Relaxed structures from a DFT study of the gas-phase insertion Si(CH3)4 + SiCl2 → CH3Si(CH3)2SiCl2CH3

They can include metastable forms and fragments. Learned potentials proposed many of the starting structures.

A free molecule (4 C, 2 Cl, 12 H and 2 Si atoms, singlet), relaxed in ωB97X-D3(BJ):
20
pbc="F F F"
C 0.051 -2.392 0.114
H -0.502 -2.705 -0.784
H 0.972 -2.994 0.179
H -0.572 -2.621 0.993
Si 0.455 -0.567 0.044
C 1.46 -0.16 -1.485
H 2.414 -0.711 -1.481
H 1.692 0.916 -1.539
H 0.911 -0.436 -2.399
C 1.346 -0.015 1.597
H 0.732 -0.207 2.49
H 2.297 -0.56 1.714
H 1.577 1.062 1.567
Si -1.562 0.576 -0.084
C -1.511 2.429 -0.172
H -2.529 2.843 -0.227
H -1.014 2.837 0.722
H -0.952 2.751 -1.065
Cl -2.691 0.058 1.57
Cl -2.574 -0.104 -1.754
